Computed values

[PBEsol+DMFT] MnCo2Ge (I4/mmm): largest screened d-shell local moment in the paramagnetic phase = 3.392 Bohr magnetons, highest instantaneous on-site magnetic moment of the d electrons = 3.574 Bohr magnetons
[PBEsol+DMFT] Co3Al (P-6m2), (11-20) surface plane, 5.1 Å thick film: largest screened d-shell local moment in the paramagnetic phase = 1.431 Bohr magnetons, highest instantaneous on-site magnetic moment of the d electrons = 1.808 Bohr magnetons, ratio of the quasiparticle effective mass to the band mass = 2.874
[PBEsol+DMFT] Sc2MnGe2 (P4/mbm), (100) surface plane, 6.5 Å thick film (remark: not the ground state): largest screened d-shell local moment in the paramagnetic phase = 3.681 Bohr magnetons, highest instantaneous on-site magnetic moment of the d electrons = 3.789 Bohr magnetons
[PBEsol+DMFT] MoPt (P4/mmm): largest screened d-shell local moment in the paramagnetic phase = 0.108 Bohr magnetons, highest instantaneous on-site magnetic moment of the d electrons = 1.772 Bohr magnetons, ratio of the quasiparticle effective mass to the band mass = 1.105
[PBEsol+DMFT] FeAsO4 (C2), neutral iron monovacancy, 24-atom supercell: largest screened d-shell local moment in the paramagnetic phase = 4.654 Bohr magnetons, highest instantaneous on-site magnetic moment of the d electrons = 4.686 Bohr magnetons
[PBEsol+DMFT] ZrNiBi (Cmcm), sheet, 1 layer: largest screened d-shell local moment in the paramagnetic phase = 0.052 Bohr magnetons, highest instantaneous on-site magnetic moment of the d electrons = 1.037 Bohr magnetons, ratio of the quasiparticle effective mass to the band mass = 1.080
[PBEsol+DMFT] TiS (P6_3/mmc), iron substitutional on titanium, 1 in every 18 substituted: largest screened d-shell local moment in the paramagnetic phase = 2.450 Bohr magnetons, highest instantaneous on-site magnetic moment of the d electrons = 2.670 Bohr magnetons
[PBEsol+DMFT] MnCo3Al2 (P-3m1): largest screened d-shell local moment in the paramagnetic phase = 3.287 Bohr magnetons, highest instantaneous on-site magnetic moment of the d electrons = 3.498 Bohr magnetons
[PBEsol+DMFT] HfNbMn2 (P4/mmm), (110) surface plane, 6.5 Å thick film: largest screened d-shell local moment in the paramagnetic phase = 1.455 Bohr magnetons, highest instantaneous on-site magnetic moment of the d electrons = 2.420 Bohr magnetons, ratio of the quasiparticle effective mass to the band mass = 2.228
[PBEsol+DMFT] D019 Fe3Ge (P6_3/mmc), ruthenium substitutional on germanium, 1 in every 6 substituted: largest screened d-shell local moment in the paramagnetic phase = 1.690 Bohr magnetons, highest instantaneous on-site magnetic moment of the d electrons = 2.285 Bohr magnetons
[PBEsol+DMFT] YCoSb2 (P4/nmm), (100) surface plane, 8.5 Å thick film: largest screened d-shell local moment in the paramagnetic phase = 0.497 Bohr magnetons, highest instantaneous on-site magnetic moment of the d electrons = 1.456 Bohr magnetons, ratio of the quasiparticle effective mass to the band mass = 1.641
[PBEsol+DMFT] CrMnSb2O8 (Cmmm), (010) surface, 9.9 Å film (remark: not the ground state): largest screened d-shell local moment in the paramagnetic phase = 3.921 Bohr magnetons, highest instantaneous on-site magnetic moment of the d electrons = 3.990 Bohr magnetons